First-principles data

SiH3N(CH3)2 adsorbate on RuSi(110) in the CsCl structure, terminated by both Ru and Si, carrying 7.2 preadsorbed Cl per nm², surface cell area 0.97 nm² | optB88-vdW//rev-vdW-DF2 (remark: the same calculation in rev-vdW-DF2 missed its lab check on clean surfaces; the surface itself rearranges; the layer rearranges into a higher form than its reference, and a lower one may exist) | adsorbate binding energy (negative = attractive) -1.27 eV
Ru(acac)2(CO)2 adsorbed on Ru(10-11), acac: acetylacetonate | r2SCAN+rVV10//rev-vdW-DF2 (remark: the same calculation in rev-vdW-DF2 missed its lab check) | adsorbate binding energy (negative = attractive) -5.49 eV | energy of formation from Ru(s), CH4(g), H2O(g) and H2(g) 10.71 eV
(0001) surface of β-Si3N4 bearing 6.0 NH2 and 6.0 NH per square nanometer, band of the Si-N stretch of NH2 bonded to Si (mixed with the motion of the slab's own bonds; one mode per cell) at the reacting site before the step N-H* + B2H6 → N-B2H5* + H2, cell area 1.5 nm² | rev-vdW-DF2 | average bond length for the stretching mode 1.741 Å
bixbyite In2O3 (Ia-3), Co on In's site, S6-symmetric In site, charge +1, 1 unpaired electron, no free-carrier scattering, 1e20 defects/cm³ | PBEsol (partly with r2SCAN force constants) + T-matrix and Boltzmann transport (remark: the same calculation in r2SCAN missed its lab check on dopants that give free carriers; the defect's scattering is probably a little low; leaves out scattering by the defect's spin or reorientation; the change in the bonds probably reaches beyond the atoms calculated; sensitive to a small gap between the defect's levels) | relative lowering of the 300 K lattice thermal conductivity 6.5 % | increase in inverse thermal conductivity at room temperature 5.4 m K/kW
the gas-phase protolysis Cu(P(CH3)3)(acac) + HCl → Cu(P(CH3)3)Cl + Hacac, Hacac: acetylacetone (enol), acac: acetylacetonate | ωB97X-D3(BJ) | R_Cu–O (reacting bond in reactant 1) 1.99 Å | Mayer bond index for the Cu-O bond that reacts in the first reactant 0.83 | Cu Hirshfeld charge (first reactant) 0.29 e | reacting H-Cl bond distance in reactant 2 1.28 Å | H–Cl Mayer bond order in the second reactant (reacting bond) 0.99
InGaZnO4 (P2/m), Si on Ga's site next to a vacancy of In, with its cations ordered, on the In site with 6 O neighbours at a mean 2.19 Å, net spin 2 μB at charge +2 and 1 μB at charge +1 | HISS + one-dimensional multiphonon theory with HSE06 coupling (remark: the same atoms are lower as another defect; other routes probably dominate; such values missed their lab check badly, and real capture can be far faster) | direct multiphonon electron capture cross-section at room temperature, charge state +2 5.4e-20 cm²
amorphous indium gallium zinc oxide with an atomic ratio of In:Ga:Zn = 5:1:6, O atom (bonded to 2 In and 1 Ga; 2.99 Å from the defect) at an O vacancy with one H 3.2 Å away (charge -1; as H on metal; the missing O was bonded to 1 In, 1 Ga and 1 Zn; the metals nearest to the vacant site are In at 1.7 Å, In at 2.0 Å, In at 2.3 Å, Zn at 2.3 Å and Zn at 3.7 Å) | r2SCAN (remark: such values missed their lab check; a learned potential made the glass; the structure isn't a minimum in HSE06; metals trap two of the electrons, and in HSE06 such forms are almost never as stable as charge +1) | ¹⁷O quadrupole coupling C_Q (eQV_zz/h) -4.33 MHz | quadrupolar asymmetry parameter η_Q 0.78
clean Pt(111) surface, O atom (bonded to 3 Pt of the surface) of reacted N2O (split into N2 (on Pt) and O (on Pt)), adsorption density 0.94 nm⁻² | r2SCAN ΔSCF on r2SCAN+rVV10 geometries (remark: not checked against measurements; other products may be lower) | BE(O 1s) + Φ(adsorbate-free surface) − BE(O 1s, O bonded to N in N2O gas) -6.08 eV | O 1s BE shift, initial-state part (adsorbate-free surface WF added, reference: O bonded to N in gas-phase N2O) 0.10 eV | O 1s BE shift due to final-state effects, referenced to O bound to N in N2O vapor (WF of the adsorbate-free surface added to the BE) -6.18 eV
NbN (No. 187), Pd diffusing by the vacancy mechanism, substitutional on the Nb site, paired with V_Nb | PBEsol on r2SCAN geometries (remark: not checked against measurements; activation energies built on it missed their lab check) | barrier to migration parallel to the (001) plane 2.31 eV | upper bound on the barrier to 3D long-range migration, E_m 3.24 eV | E_saddle,max (solute hops) − E_min (solute–vacancy pair) 1.84 eV
diamond-cubic Ge (Fd-3m), Bi on Ge's site next to a vacancy of Ge, at the measured lattice, charge -2, spin 1/2, about Cs symmetry, nucleus: Ge with 4 Ge at 2.45 to 2.46 Å, 4.24 Å from the atom with the most spin, mean of 2 alike | DD-PBE0 on HSE06 geometries (remark: probably depends on the cell's size; sensitive to the k-mesh) | Voronoi atomic spin population ρ 0.017 electrons
corundum-type Ga2O3, substitutional Be impurity at the Ga site, using elemental reference phases for the atomic chemical potentials | HSE06 (remark: not checked against measurements) | formation energy ΔE_f with the Fermi level at the center of the bandgap 0.45 eV | stable charge state q at midgap E_F -1 e | defect formation energy at the valence band maximum (q = +3) -1.33 eV | defect formation energy at the valence band maximum (q = +1) 0.25 eV | defect formation energy at the valence band maximum (q = -1) 2.77 eV
OsAl (Pm-3m), free-standing 2.33 nm thick (110) film, 11 atomic layers, 300 K, current along [001] | PBEsol on rescaled r2SCAN geometries (remark: not checked against measurements) | Sharvin conductance per unit width with E_F shifted by -0.2 eV 35.3 G₀/nm | Sharvin conductance per unit width with E_F shifted by -0.1 eV 35.2 G₀/nm | Sharvin conductance per unit width with E_F shifted by +0.1 eV 33.5 G₀/nm | Sharvin conductance per unit width with E_F shifted by +0.2 eV 30.4 G₀/nm
the reaction HCOOH* → CHOH* + O* on Mo(110) precovered with 2.3 (EtCp) per nm², 1.75 nm² cell | harmonic transition-state theory on r2SCAN+rVV10//rev-vdW-DF2 (remark: the same calculation in rev-vdW-DF2 missed its lab check on clean surfaces' barriers) | log10 of the forward rate constant in s⁻¹ at 200 °C 5.8 | log10 of the forward rate constant in s⁻¹ at 300 °C 7.1 | log10 of the forward rate constant in s⁻¹ at 400 °C 8.0 | log10 of the reverse rate constant in s⁻¹ at 300 °C, per site at unit coverages -5.5
substitutional Nb atom in the top layer of Ta(110) | BEEF-vdW on rescaled rev-vdW-DF2 geometries (remark: the same calculation in rev-vdW-DF2 missed its lab check on pure metals) | substitution energy E_sub (Nb on the Ta site, elemental solid reference states) -0.22 eV | E_seg (vs. equivalent site 4.6 Å deep, negative when this site is preferred) -0.21 eV
InGaZnO4:Ti (R3m) at a doping concentration of 4.9×10²⁰ cm⁻³ (4% of Zn replaced), layered Ga/Zn ordering, periodically repeated neutral impurities, r2SCAN lattice of the pure host crystal, spin-orbit coupling not included | TASK on r2SCAN geometries (remark: not checked against measurements) | Fermi level relative to the conduction band minimum 1.027 eV
AlN(10-10) with one OH on each surface Al atom and one H on each surface N atom, N atom (in C6H18N3Ti; bonded to 2 C and Ti; one of 3 alike) of the adsorbed product of the step O-H* + Ti(NMe2)4 → O-Ti(NMe2)3* + HNMe2, adsorption density 1.08 nm⁻² | r2SCAN ΔSCF on r2SCAN+rVV10 geometries (remark: its lab check passed, but had no case like this; the surface is metastable, as it has a lower form; the product may have lower forms) | N 1s binding energy (referenced to the vacuum level of the adsorbate-free surface, calibrated to one measured line) 402.84 eV | N 1s relative binding energy (substrate line set to zero) 1.06 eV | initial-state contribution to the N 1s core-level shift relative to the substrate peak 0.65 eV | relaxation contribution to the N 1s chemical shift with respect to the substrate peak 0.41 eV
amorphous In-Ga-Zn oxide (In:Ga:Zn = 1:3:2), O atom (bonded to 2 Ga and 1 Zn; 2.76 Å from the defect) (the lower in coupling of 2 such) at an O vacancy (charge 0; the missing O was bonded to 1 In and 2 Ga; nearest metals Ga at 1.6 Å, Ga at 1.8 Å, In at 2.5 Å, Ga at 3.0 Å and Zn at 3.2 Å) | r2SCAN (remark: such values missed their lab check; a learned potential made the glass) | ¹⁷O quadrupole coupling C_Q (eQV_zz/h) 4.51 MHz | quadrupolar asymmetry parameter η_Q 0.44
Al(N(CH3)2)3 adsorbed on Al/Ni-terminated NiAl(110) precovered with 3.0 (Cp) per nm², surface cell area 1.64 nm² | RPBE//rev-vdW-DF2 (remark: the same calculation in rev-vdW-DF2 missed its lab check on clean surfaces) | adsorbate binding energy (negative = attractive) 0.52 eV
the reaction Al(N(CH3)2)Cl2* → AlCl2* + N(CH3)2* on Al-terminated Ni2Al3(10-11) | optB88-vdW//rev-vdW-DF2 (remark: the same calculation in rev-vdW-DF2 missed its lab check) | E_a from the adsorbed reactant 1.03 eV | E_a,app (from the gas-phase reactant) -1.95 eV
polar orthorhombic (Pca21) HfO2 with Y on 6.25% of the cation sites and compensating vacancies on 1.56% of the O sites, with the dopants filling adjacent cation planes in turn, normal to the polar phase's c axis, stress-free, Hf30Y2O63 cell, uniform polarization reversal with the polar and spacer layers swapping roles | HSE06 on r2SCAN+rVV10 geometries (remark: another path to the same state is lower) | calculated VBM–CBM gap (at the transition state) 5.2 eV
SiO2(101) (α-cristobalite, 4.9 single silanols/nm²), reaction O-BEt2* + NH3 → O-BEt(NH2)* + C2H6 (co-reactant's ligand exchange; following O-H* + BEt3 → O-BEt2* + C2H6; the grafted B is bonded to one O of the surface), 1.63 nm² supercell | HSE06-D3(BJ)//r2SCAN+rVV10 | calculated thin-slab band gap including surface states before the reaction 6.27 eV | pre-reaction HOMO level of the slab relative to E_vac -7.50 eV | vacuum-referenced LUMO level of the slab prior to the reaction -1.24 eV | calculated E_gap (thin slab, incl. surface states, TS) 6.17 eV | calculated post-reaction bandgap of the thin slab with surface states included and any volatile product desorbed 6.65 eV | vacuum-referenced highest occupied level of the reacted slab once any volatile product has desorbed -7.82 eV
Hf-O bond breaking by H2O in the water-solvated Hf(OH)3-OHf(OH)3 cluster model of HfO2, hydrolyzed in pure water, 4 more waters included explicitly | B3LYP-D4/C-PCM (remark: this method missed its lab check; the metal has fewer neighbors than in many solids, so may react far more easily than its film; the metal may hold too few waters; ωB97M-V's barriers on metals are below measured ones; forms with a further bridge, which can be much lower, were left out) | free energy rise between the two structures that determine the ωB97M-V barrier (25 °C) 65.4 kJ mol⁻¹
clean Al(111), reaction Ta(NMe2)5 → Ta(NMe2)4* + NMe2* (dissociative adsorption), 1.10 nm² surface cell | r2SCAN+rVV10 (remark: the saddle may be that of another motion) | ΔZPE‡ (transition state minus adsorbed state) -0.03 eV | ZPE contribution to the saddle-point energy relative to the separated reactants -0.03 eV
amorphous indium gallium zinc oxide with an atomic ratio of In:Ga:Zn = 1:1:2, Ga atom (neighbours O at 1.87, 1.91 and 1.91 Å; nearest metal Zn at 2.89 Å; 3.44 Å from the defect) with the most spin in its sphere at an O vacancy holding one H (charge 0; as H on metal; the missing O was bonded to 2 Ga and 1 Zn; nearest metals Ga at 1.5 Å, Zn at 2.0 Å, In at 3.0 Å, Zn at 3.2 Å and Zn at 3.3 Å) | r2SCAN (remark: a learned potential made the glass; this form is never the stable one in HSE06) | spin-up minus spin-down s-electron count in the atomic PAW sphere 0.167 electrons | p-orbital spin population in the atom's PAW sphere 0.117 electrons | atomic d spin population ρ_d within the PAW radius 0.004 electrons